DFT results

Calculations on an O atom (bonded to 1 Ga and 2 Zn; to 1 Ga and 3 Zn without the defect; 3.20 Å from the defect) at an O vacancy (charge +2; the missing O was bonded to 2 Ga and 1 Zn; nearest metals Ga at 2.2 Å, Zn at 2.3 Å, Ga at 2.6 Å, Zn at 3.0 Å and Ga at 3.3 Å) in a-InGaZnO$_{4}$ at a low density of 5.24 g/cm³ with r²SCAN (remark: not checked against measurements; a learned potential made the glass; the structure isn't a minimum in HSE06; includes a lasting rearrangement of the glass; without the cell's charged background, about 0.2 eV higher per unit of positive charge; with the core hole its sign may differ) yield an initial-state O 1s binding energy relative to the average for oxygen in the defect-free film of -0.50 eV and an initial-state O 1s core-level binding energy shift relative to the same atom in the defect-free structure of -0.84 eV.